formula & system & functional & remark & shortest edge length of the pseudo-cubic unit cell [angstrom] & middle pseudocubic lattice parameter [angstrom] & pseudocubic long-axis length [angstrom] \\
\hline
orthorhombic Pbca (antipolar) ZrO2 doped with Al at a 6.25% cation-site fraction and O-deficient through 1.56% compensating and 3.12% uncompensated O-site vacancies & stress-free, Zr30Al2O61 SQS supercell, one configuration & DFT-PBEsol & not checked against measurements & 5.010 & 5.045 & 5.204 \\
lanthanum-doped HfO2, monoclinic P21/c polymorph, 6.25% cation-site substitution, 1.56% of O sites vacant as compensation & Hf30La2O63 SQS supercell, one configuration, matched to the polar phase's (111) plane at +2% biaxial strain, own lowest-energy orientation & r2SCAN+rVV10 & not checked against measurements & 4.973 & 5.135 & 5.321 \\
antipolar orthorhombic (Pbca) Hf0.5Zr0.5O2 with Y on 6.25% of the cation sites and compensating vacancies on 1.56% of the O sites & clamped to the polar phase's (111) plane at +2% biaxial strain, in its own lowest orientation, one quasi-random Hf15Zr15Y2O63 cell & DFT-PBEsol & not checked against measurements & 5.073 & 5.125 & 5.280 \\
ZrO2 in the tetragonal P42/nmc structure with Ta replacing 6.25% of the cations and N replacing 3.12% of the anions & stress-free, Zr30Ta2O62N2 SQS supercell, one configuration & DFT-HSE06 & not checked against measurements & 5.076 & 5.076 & 5.221 \\
Si-substituted Pbca Hf0.5Zr0.5O2 (antipolar orthorhombic), Si/(all cations) = 6.25% & Hf15Zr15Si2O64 SQS supercell, one configuration, matched to the polar phase's (001) plane at 0% biaxial strain, own lowest-energy orientation & DFT-PBEsol & not checked against measurements & 5.018 & 5.037 & 5.283 \\
tetragonal P42/nmc phase of ZrO2 with 6.25% of its cations replaced by Sr, one adjacent cation plane after another along the c axis of the polar phase, and 3.12% of its O atoms removed for charge neutrality & no applied stress or strain, modeled with a Zr30Sr2O62 cell & DFT (LDA) & not checked against measurements; the tetragonal cell is distorted, and is tetragonal only on average & 5.078 & 5.096 & 5.110 \\
polar orthorhombic (Pca21) HfO2 with Ca on 3.12% of the cation sites and compensating vacancies on 1.56% of the O sites & Hf31CaO63 SQS supercell, one configuration, matched to the polar phase's (001) plane at -1% biaxial strain, own lowest-energy orientation & DFT-r2SCAN & not checked against measurements & 4.983 & 5.111 & 5.198 \\
aluminum and scandium co-doped monoclinic Hf0.5Zr0.5O2 (P21/c) on 3.12% and 3.12% of cation sites respectively, with 1.56% of O sites vacant for charge compensation & stress-free, Hf15Zr15AlScO63 SQS supercell, one configuration & DFT-PBEsol & not checked against measurements & 5.114 & 5.176 & 5.268 \\
tetragonal (P42/nmc) ZrO2 with Ge on 6.25% of the cation sites & clamped to the polar phase's (111) plane at 0% biaxial strain, in its own lowest orientation, one quasi-random Zr30Ge2O64 cell & r2SCAN+rVV10 & not checked against measurements & 5.064 & 5.077 & 5.222 \\
tetragonal (P42/nmc) ZrO2 with La on 6.25% of the cation sites, Ti on 3.12% of the cation sites and compensating vacancies on 1.56% of the O sites & stress-free, one quasi-random Zr29La2TiO63 cell & DFT-r2SCAN & not checked against measurements & 5.131 & 5.138 & 5.227 \\
t-Hf0.5Zr0.5O2:Sc (P42/nmc) with 18.8% Sc on the cation sublattice and 4.69% charge-compensating V_O on the O sublattice & stress-free, Hf13Zr13Sc6O61 SQS supercell, one configuration & DFT-HSE06 & not checked against measurements; the tetragonal cell is distorted, and is tetragonal only on average; nearer to cubic than to tetragonal & 5.082 & 5.086 & 5.092 \\
monoclinic HfO2 (P21/c) alloyed with Lu and Ta at 12.5% and 12.5% of the metal sites, respectively & stress-free, Hf24Lu4Ta4O64 SQS supercell, one configuration & DFT-r2SCAN & not checked against measurements & 5.118 & 5.191 & 5.296 \\
polar orthorhombic (Pca21) ZrO2 with Ca on 3.12% of the cation sites and compensating vacancies on 1.56% of the O sites & clamped to the polar phase's (111) plane at +2% biaxial strain, in its own lowest orientation, one quasi-random Zr31CaO63 cell & DFT-PBEsol & not checked against measurements & 5.097 & 5.119 & 5.302 \\
t-HfO2:Gd (P42/nmc) with 6.25% Gd on the cation sublattice and 1.56% charge-compensating V_O on the O sublattice & Hf30Gd2O63 SQS supercell, one configuration, matched to the polar phase's (001) plane at +1% biaxial strain, own lowest-energy orientation & r2SCAN+rVV10 & not checked against measurements; the tetragonal cell is distorted, and is tetragonal only on average & 5.087 & 5.161 & 5.303 \\
monoclinic (P21/c) HfO2 with Gd on 12.5% of the cation sites and compensating vacancies on 3.12% of the O sites & clamped to the polar phase's (001) plane at -2% biaxial strain, in its own lowest orientation, one quasi-random Hf28Gd4O62 cell & DFT-r2SCAN & not checked against measurements & 4.976 & 5.168 & 5.408 \\
samarium-doped ZrO2, monoclinic P21/c polymorph, 12.5% cation-site substitution, 3.12% of O sites vacant as compensation & stress-free, Zr28Sm4O62 SQS supercell, one configuration & r2SCAN+rVV10 & not checked against measurements & 5.189 & 5.257 & 5.338 \\